DFT results

HSE06 predicts that Ti substituting for V (site 2 of 2) in V3Mo5 (P4/mmm) (8.33% Ti) has a density of states within about 0.4 eV of the Fermi level of 0.521 states/eV per atom.